Rh2GeSb [Pmn21], without spin polarization | r²SCAN | formation energy: -0.55 eV per atom
Al2Ni4Ca [P42/mnm] | GGA-PBE | formation energy: -0.36 eV per atom
Th3CN2 [Immm] | r²SCAN | formation energy: -1.32 eV per atom
Nb2U2O11 [C2/m] | r²SCAN | formation energy: -3.00 eV per atom
CdPd2Ca2 [P4/mbm], without spin polarization | r2SCAN+rVV10 | formation energy: -0.61 eV per atom
Al2RhNi [Fm-3m] | GGA-PBE | formation energy: -0.81 eV per atom
Cu5CaSb [P4/nmm] | r²SCAN | formation energy: -0.24 eV per atom
A-type samarium oxide | r²SCAN | formation energy: -3.71 eV per atom; vs expt.: Sm2O3 (phase not stated): formation enthalpy = -1823 kJ/mol (298 K)